Relaxed structures from a DFT study of interstitial Au at the perfect 60° dislocation in Si (Fd-3m)

They can include metastable forms and reference structures, such as a clean host or a free molecule. Learned potentials proposed many of the starting structures, and made any amorphous part.

The defect in the dipole's cell (AuSi576, charge +3), relaxed in r2SCAN:
577
Lattice="18.2425 -18.9558 -1.0481 21.6862 18.9558 0.6063 0 0 15.3992" pbc="T T T"
Si 23.807 -0.401 -0.189
Si 25.949 0.447 -0.197
Si 17.61 -2.756 -0.069
Si 19.838 -16.198 0.017
Si 22.119 -15.399 0.025
Si 20.037 -6.723 0.046
Si 22.247 -5.927 0.045
Si 15.459 -3.594 0
Si 22.058 -3.563 -0.032
Si 24.255 -2.74 0
Si 15.493 -15.429 0.07
Si 15.641 -13.079 0.14
Si 22.279 -13.03 0.073
Si 17.846 -12.25 0.09
Si 24.551 -12.267 0.111
Si 17.887 -9.89 0.107
Si 24.592 -9.873 0.106
Si 20.097 -9.087 0.08
Si 13.495 -6.833 0.144
Si 26.832 -6.647 0.116
Si 15.636 -5.946 0.081
Si 29.077 -3.313 0.12
Si 11.297 -3.172 0.136
Si 13.539 -9.15 0.175
Si 26.847 -9.071 0.164
Si 29.087 -5.759 0.183
Si 11.34 -9.88 0.348
Si 10.894 -0.925 0.327
Si 31.54 -2.62 0.363
Si 9.13 -6.141 0.48
Si 38.831 -0.423 0.528
Si 32.261 -0.322 0.477
Si 34.531 0.406 0.532
Si 6.917 -6.789 0.61
Si 9.147 -3.857 0.595
Si 34.961 2.739 0.741
Si 5.009 -2.745 0.763
Si 30.799 3.846 0.911
Si 33.026 6.772 0.886
Si 5.447 -0.408 0.972
Si 7.717 0.318 1.038
Si 1.172 0.413 0.981
Si 30.811 6.129 1.013
Si 29.062 0.889 1.133
Si 8.405 2.628 1.134
Si 28.599 9.861 1.144
Si 28.648 3.138 1.329
Si 10.842 3.3 1.34
Si 10.841 5.753 1.293
Si 26.44 6.807 1.338
Si 13.087 9.071 1.31
Si 26.401 9.126 1.311
Si 17.674 5.915 1.434
Si 24.293 5.933 1.401
Si 13.093 6.644 1.356
Si 19.888 6.708 1.434
Si 19.84 9.072 1.405
Si 15.348 9.858 1.377
Si 22.052 9.875 1.379
Si 15.4 12.25 1.382
Si 22.107 12.235 1.401
Si 17.678 13.018 1.417
Si 24.313 13.064 1.354
Si 24.479 15.416 1.43
Si 15.615 2.732 1.493
Si 22.3 2.747 1.544
Si 17.826 3.549 1.514
Si 24.453 3.581 1.48
Si 17.888 15.384 1.494
Si 20.162 16.189 1.49
Si 13.967 -0.448 1.669
Si 20.524 -0.411 1.721
Si 27.184 -0.297 1.74
Si 16.105 0.396 1.657
Si 22.704 0.406 1.728
Si 18.765 -15.399 1.949
Si 18.727 -3.567 1.876
Si 25.527 -3.5 1.931
Si 14.362 -2.798 1.915
Si 20.91 -2.759 1.869
Si 16.53 -16.237 1.976
Si 18.933 -13.038 2.005
Si 21.171 -12.237 1.997
Si 21.218 -9.869 2.005
Si 16.792 -9.099 2.035
Si 23.455 -9.08 2.02
Si 16.729 -6.744 2.008
Si 23.41 -6.7 1.979
Si 18.913 -5.928 1.962
Si 25.645 -5.883 2.017
Si 12.353 -3.908 2.045
Si 27.774 -2.61 1.986
Si 14.577 -12.264 2.07
Si 14.609 -9.927 2.097
Si 27.973 -9.916 2.108
Si 30.228 -6.617 2.131
Si 12.433 -6.189 2.119
Si 32.52 -5.882 2.246
Si 10.236 -9.164 2.309
Si 32.645 -3.497 2.292
Si 31.174 0.705 2.283
Si 10.228 -6.865 2.37
Si 35.001 -2.761 2.353
Si 35.522 -0.432 2.45
Si 37.788 0.381 2.462
Si 5.874 -5.969 2.556
Si 8.136 -2.946 2.55
Si 5.955 -3.643 2.659
Si 33.958 3.614 2.678
Si 10.85 -0.892 2.771
Si 31.755 2.93 2.773
Si 34.057 5.942 2.782
Si 2.211 -0.397 2.908
Si 4.493 0.408 2.941
Si 8.575 -0.663 2.958
Si 4.963 2.746 2.999
Si 29.717 6.823 2.985
Si 29.698 9.124 3.045
Si 7.306 3.471 3.061
Si 7.423 5.862 3.093
Si 27.553 6.033 3.243
Si 9.71 6.606 3.196
Si 11.962 9.907 3.218
Si 25.315 9.924 3.23
Si 12.146 2.634 3.319
Si 14.283 5.885 3.303
Si 16.52 6.692 3.346
Si 23.19 6.725 3.322
Si 16.485 9.071 3.313
Si 23.14 9.079 3.298
Si 18.725 9.857 3.329
Si 18.783 12.225 3.342
Si 25.355 12.251 3.266
Si 21.025 13.026 3.336
Si 25.555 2.791 3.418
Si 14.392 3.502 3.381
Si 21.169 3.557 3.447
Si 27.65 3.706 3.359
Si 21.004 5.916 3.365
Si 21.221 15.386 3.406
Si 23.459 16.219 3.382
Si 12.688 0.316 3.5
Si 18.982 2.75 3.461
Si 17.205 -0.418 3.623
Si 19.371 0.403 3.614
Si 23.914 -0.393 3.67
Si 26.085 0.482 3.668
Si 15.462 -3.601 3.843
Si 22.09 -3.555 3.805
Si 17.607 -2.762 3.784
Si 24.31 -2.74 3.825
Si 19.829 -16.196 3.865
Si 15.469 -15.434 3.904
Si 22.11 -15.393 3.873
Si 22.275 -13.027 3.921
Si 17.841 -12.254 3.937
Si 20.098 -9.086 3.927
Si 20.04 -6.72 3.891
Si 15.632 -5.955 3.935
Si 22.253 -5.923 3.889
Si 11.219 -2.991 3.851
Si 15.631 -13.08 3.977
Si 24.547 -12.263 3.958
Si 17.886 -9.892 3.954
Si 24.591 -9.871 3.953
Si 26.846 -9.072 4.012
Si 13.506 -6.876 4.048
Si 26.833 -6.649 3.963
Si 29.085 -5.762 4.025
Si 29.074 -3.314 3.971
Si 13.54 -9.186 4.053
Si 11.335 -9.91 4.203
Si 31.506 -2.644 4.197
Si 32.071 -0.313 4.219
Si 9.139 -6.095 4.319
Si 34.414 0.406 4.332
Si 9.139 -3.798 4.421
Si 38.821 -0.43 4.375
Si 6.928 -6.766 4.455
Si 5.04 -2.746 4.627
Si 34.928 2.73 4.569
Si 33.014 6.738 4.741
Si 1.147 0.418 4.822
Si 30.803 3.774 4.779
Si 5.556 -0.42 4.86
Si 30.801 6.071 4.873
Si 7.893 0.297 4.976
Si 8.441 2.633 4.994
Si 28.605 9.88 4.993
Si 10.848 5.756 5.148
Si 26.432 6.84 5.136
Si 26.4 9.153 5.135
Si 10.859 3.307 5.199
Si 24.294 5.941 5.242
Si 13.098 6.643 5.209
Si 13.089 9.067 5.163
Si 15.346 9.862 5.227
Si 22.054 9.872 5.23
Si 15.397 12.255 5.227
Si 24.321 13.058 5.213
Si 15.603 2.732 5.34
Si 28.717 2.967 5.316
Si 24.444 3.588 5.326
Si 17.671 5.91 5.285
Si 19.886 6.704 5.286
Si 19.84 9.069 5.255
Si 22.11 12.233 5.251
Si 17.673 13.016 5.266
Si 17.848 15.382 5.319
Si 24.504 15.413 5.288
Si 20.134 16.185 5.329
Si 22.293 2.753 5.383
Si 17.821 3.542 5.365
Si 13.834 -0.495 5.493
Si 20.528 -0.412 5.545
Si 16.001 0.383 5.493
Si 22.694 0.409 5.533
Si 18.727 -3.573 5.717
Si 20.907 -2.761 5.695
Si 27.227 -0.33 5.664
Si 16.508 -16.234 5.818
Si 18.752 -15.404 5.797
Si 21.166 -12.242 5.848
Si 23.405 -6.707 5.828
Si 18.918 -5.931 5.809
Si 12.28 -3.742 5.808
Si 25.518 -3.513 5.784
Si 14.365 -2.804 5.754
Si 27.773 -2.646 5.847
Si 18.926 -13.042 5.855
Si 14.591 -12.28 5.925
Si 21.213 -9.873 5.854
Si 16.796 -9.099 5.885
Si 23.451 -9.086 5.869
Si 16.735 -6.744 5.857
Si 12.384 -6.065 5.935
Si 25.639 -5.893 5.865
Si 14.625 -9.954 5.957
Si 27.974 -9.911 5.957
Si 30.227 -6.611 5.977
Si 10.238 -9.15 6.148
Si 32.519 -5.872 6.093
Si 32.643 -3.483 6.134
Si 10.219 -6.848 6.209
Si 34.998 -2.756 6.195
Si 31.37 0.638 6.234
Si 35.469 -0.42 6.256
Si 37.76 0.384 6.291
Si 5.889 -5.962 6.411
Si 8.196 -2.946 6.426
Si 29.086 0.858 6.373
Si 5.997 -3.633 6.523
Si 33.998 3.616 6.538
Si 31.813 2.918 6.644
Si 34.071 5.942 6.636
Si 2.196 -0.394 6.727
Si 4.458 0.419 6.745
Si 4.964 2.752 6.837
Si 29.712 6.827 6.829
Si 8.776 -0.72 6.917
Si 7.307 3.486 6.899
Si 7.422 5.872 6.936
Si 29.703 9.13 6.888
Si 9.71 6.612 7.044
Si 27.58 3.867 7.133
Si 27.506 6.152 7.067
Si 23.145 9.079 7.15
Si 11.962 9.911 7.067
Si 25.332 9.901 7.089
Si 25.371 12.239 7.121
Si 12.149 2.602 7.179
Si 14.389 3.491 7.236
Si 14.281 5.876 7.157
Si 21.012 5.913 7.216
Si 16.516 6.688 7.196
Si 23.199 6.725 7.172
Si 16.483 9.068 7.158
Si 18.722 9.853 7.176
Si 18.782 12.221 7.185
Si 21.022 13.022 7.181
Si 21.219 15.381 7.232
Si 23.45 16.223 7.213
Si 18.988 2.749 7.31
Si 25.548 2.795 7.253
Si 21.176 3.552 7.299
Si 17.206 -0.414 7.438
Si 12.751 0.289 7.422
Si 19.385 0.401 7.445
Si 23.784 -0.401 7.497
Si 25.922 0.448 7.475
Si 22.044 -3.568 7.637
Si 17.609 -2.758 7.626
Si 24.236 -2.742 7.636
Si 19.839 -16.198 7.707
Si 22.12 -15.4 7.72
Si 20.032 -6.727 7.742
Si 22.241 -5.931 7.736
Si 15.458 -3.597 7.697
Si 15.48 -15.434 7.769
Si 15.635 -13.084 7.838
Si 22.279 -13.031 7.77
Si 17.841 -12.254 7.788
Si 24.551 -12.268 7.809
Si 17.884 -9.894 7.805
Si 24.591 -9.874 7.804
Si 20.094 -9.091 7.777
Si 13.492 -6.838 7.843
Si 26.829 -6.65 7.812
Si 15.634 -5.95 7.779
Si 29.066 -3.317 7.839
Si 11.297 -3.173 7.839
Si 13.535 -9.157 7.873
Si 26.846 -9.073 7.862
Si 29.084 -5.763 7.875
Si 11.336 -9.891 8.047
Si 10.895 -0.925 8.028
Si 31.544 -2.637 8.07
Si 9.13 -6.141 8.181
Si 38.836 -0.424 8.201
Si 32.231 -0.336 8.16
Si 34.509 0.401 8.223
Si 6.917 -6.791 8.31
Si 9.147 -3.857 8.297
Si 34.944 2.732 8.439
Si 5.008 -2.743 8.46
Si 30.798 3.799 8.614
Si 33.021 6.759 8.582
Si 5.448 -0.407 8.67
Si 7.718 0.318 8.738
Si 1.176 0.413 8.668
Si 30.812 6.093 8.719
Si 28.992 0.879 8.819
Si 8.406 2.628 8.833
Si 28.599 9.86 8.844
Si 28.636 3.133 9.05
Si 10.843 3.299 9.04
Si 10.842 5.753 8.994
Si 26.441 6.804 9.04
Si 13.089 9.068 9.011
Si 26.401 9.124 9.013
Si 17.675 5.914 9.132
Si 24.293 5.932 9.1
Si 13.094 6.642 9.058
Si 19.888 6.707 9.132
Si 19.84 9.071 9.102
Si 15.349 9.86 9.073
Si 22.052 9.874 9.078
Si 22.107 12.234 9.098
Si 15.403 12.254 9.068
Si 17.682 13.017 9.111
Si 24.313 13.064 9.051
Si 17.897 15.383 9.136
Si 24.479 15.416 9.125
Si 15.617 2.731 9.193
Si 22.299 2.747 9.241
Si 17.827 3.548 9.213
Si 24.454 3.58 9.177
Si 20.169 16.188 9.165
Si 13.969 -0.449 9.369
Si 20.518 -0.412 9.418
Si 27.107 -0.294 9.425
Si 16.108 0.394 9.357
Si 22.696 0.404 9.424
Si 18.775 -15.398 9.642
Si 18.728 -3.569 9.569
Si 25.398 -3.523 9.586
Si 14.366 -2.8 9.615
Si 20.911 -2.761 9.554
Si 27.596 -2.632 9.597
Si 16.545 -16.231 9.665
Si 18.936 -13.037 9.702
Si 21.172 -12.24 9.695
Si 21.213 -9.873 9.702
Si 16.788 -9.103 9.734
Si 23.448 -9.088 9.717
Si 16.726 -6.748 9.706
Si 23.394 -6.712 9.675
Si 18.911 -5.93 9.659
Si 25.622 -5.896 9.705
Si 12.356 -3.909 9.745
Si 14.568 -12.274 9.769
Si 14.603 -9.934 9.796
Si 27.974 -9.911 9.807
Si 30.234 -6.606 9.82
Si 12.433 -6.19 9.819
Si 32.541 -5.893 9.95
Si 32.776 -3.518 9.925
Si 10.235 -9.167 10.007
Si 35.095 -2.764 10.028
Si 31.126 0.638 9.997
Si 10.228 -6.867 10.069
Si 35.57 -0.424 10.115
Si 37.824 0.384 10.143
Si 5.871 -5.966 10.254
Si 8.134 -2.945 10.251
Si 5.951 -3.641 10.358
Si 33.935 3.591 10.383
Si 10.85 -0.892 10.473
Si 31.722 2.89 10.51
Si 34.043 5.928 10.481
Si 2.209 -0.396 10.6
Si 4.492 0.408 10.637
Si 8.574 -0.662 10.659
Si 4.963 2.747 10.696
Si 29.715 6.816 10.682
Si 29.698 9.119 10.742
Si 7.306 3.472 10.76
Si 7.423 5.864 10.792
Si 27.55 6.032 10.949
Si 9.711 6.608 10.895
Si 11.966 9.912 10.918
Si 25.313 9.927 10.929
Si 12.147 2.633 11.02
Si 14.285 5.884 11.004
Si 16.521 6.692 11.045
Si 23.19 6.724 11.022
Si 16.486 9.072 11.009
Si 23.139 9.079 10.998
Si 18.726 9.856 11.027
Si 18.787 12.225 11.036
Si 25.352 12.254 10.964
Si 21.027 13.026 11.033
Si 25.548 2.792 11.121
Si 14.393 3.501 11.082
Si 21.171 3.556 11.148
Si 27.645 3.705 11.077
Si 21.004 5.915 11.065
Si 21.218 15.387 11.092
Si 23.457 16.22 11.075
Au 30.069 -1.468 11.229
Si 12.689 0.315 11.2
Si 18.985 2.749 11.16
Si 17.209 -0.419 11.324
Si 19.374 0.401 11.317
Si 23.894 -0.392 11.374
Si 26.062 0.483 11.377
Si 15.47 -3.6 11.543
Si 22.066 -3.556 11.505
Si 17.618 -2.763 11.485
Si 24.272 -2.741 11.526
Si 19.834 -16.195 11.563
Si 15.528 -15.39 11.6
Si 22.113 -15.394 11.572
Si 22.275 -13.027 11.62
Si 17.859 -12.237 11.635
Si 20.102 -9.081 11.626
Si 20.039 -6.718 11.59
Si 15.634 -5.955 11.635
Si 22.25 -5.923 11.589
Si 28.664 -3.371 11.615
Si 11.219 -2.992 11.55
Si 15.654 -13.048 11.676
Si 24.547 -12.265 11.657
Si 17.892 -9.88 11.653
Si 24.585 -9.873 11.652
Si 26.839 -9.075 11.71
Si 13.507 -6.877 11.747
Si 26.81 -6.651 11.66
Si 29.07 -5.775 11.709
Si 13.541 -9.187 11.752
Si 11.335 -9.91 11.901
Si 32.111 -2.505 11.931
Si 9.139 -6.095 12.018
Si 32.348 -0.166 11.993
Si 34.621 0.515 12.032
Si 9.139 -3.798 12.12
Si 38.833 -0.429 12.07
Si 6.927 -6.763 12.151
Si 5.032 -2.745 12.327
Si 35 2.817 12.275
Si 33.013 6.737 12.442
Si 1.155 0.418 12.52
Si 30.789 3.778 12.498
Si 5.549 -0.419 12.56
Si 30.799 6.077 12.573
Si 7.888 0.297 12.675
Si 8.439 2.634 12.694
Si 28.602 9.884 12.687
Si 10.848 5.758 12.848
Si 26.427 6.847 12.835
Si 26.397 9.159 12.833
Si 10.858 3.307 12.898
Si 24.293 5.939 12.944
Si 13.098 6.644 12.909
Si 13.091 9.07 12.862
Si 15.351 9.856 12.927
Si 22.053 9.874 12.93
Si 15.412 12.247 12.929
Si 24.319 13.061 12.912
Si 15.605 2.731 13.04
Si 28.71 2.954 13.032
Si 24.443 3.585 13.032
Si 17.671 5.91 12.984
Si 19.886 6.705 12.986
Si 19.84 9.071 12.955
Si 22.108 12.236 12.952
Si 17.686 13.01 12.967
Si 17.882 15.373 13.022
Si 24.493 15.417 12.989
Si 20.156 16.185 13.029
Si 22.292 2.752 13.086
Si 17.823 3.542 13.065
Si 13.836 -0.495 13.193
Si 16.003 0.382 13.193
Si 22.697 0.409 13.247
Si 20.532 -0.412 13.253
Si 18.734 -3.57 13.426
Si 20.916 -2.759 13.413
Si 27.222 -0.323 13.368
Si 16.527 -16.225 13.521
Si 18.767 -15.4 13.499
Si 21.169 -12.241 13.549
Si 23.397 -6.711 13.53
Si 18.922 -5.928 13.512
Si 12.283 -3.741 13.506
Si 25.436 -3.522 13.512
Si 14.368 -2.804 13.453
Si 18.931 -13.039 13.555
Si 14.6 -12.271 13.626
Si 21.212 -9.873 13.555
Si 16.801 -9.094 13.586
Si 23.448 -9.089 13.571
Si 16.738 -6.739 13.558
Si 12.385 -6.064 13.634
Si 25.628 -5.897 13.573
Si 27.651 -2.651 13.597
Si 14.629 -9.946 13.658
Si 27.973 -9.906 13.655
Si 30.225 -6.593 13.678
Si 10.239 -9.148 13.847
Si 32.531 -5.889 13.794
Si 10.22 -6.846 13.908
Si 32.754 -3.511 13.93
Si 35.075 -2.755 13.918
Si 35.523 -0.411 13.982
Si 37.798 0.389 14
Si 31.42 0.672 13.963
Si 5.888 -5.962 14.11
Si 8.194 -2.946 14.124
Si 29.117 0.838 14.07
Si 5.994 -3.632 14.222
Si 34.016 3.636 14.247
Si 34.079 5.958 14.34
Si 2.189 -0.393 14.434
Si 4.453 0.419 14.448
Si 31.827 2.954 14.358
Si 4.962 2.752 14.539
Si 29.707 6.842 14.523
Si 8.774 -0.72 14.616
Si 7.305 3.487 14.6
Si 7.422 5.874 14.637
Si 29.701 9.142 14.582
Si 9.71 6.615 14.743
Si 27.571 3.874 14.835
Si 27.504 6.158 14.762
Si 23.144 9.081 14.849
Si 11.963 9.92 14.761
Si 25.33 9.904 14.789
Si 25.37 12.242 14.82
Si 12.149 2.602 14.878
Si 14.389 3.491 14.935
Si 14.281 5.877 14.856
Si 21.011 5.914 14.916
Si 16.517 6.687 14.896
Si 23.198 6.727 14.873
Si 16.484 9.067 14.862
Si 18.723 9.853 14.879
Si 18.784 12.221 14.893
Si 21.023 13.024 14.885
Si 21.212 15.384 14.948
Si 23.444 16.223 14.921
Si 18.988 2.75 15.011
Si 25.548 2.792 14.961
Si 21.175 3.554 15.001
Si 17.207 -0.413 15.141
Si 12.749 0.289 15.12
Si 19.386 0.402 15.15
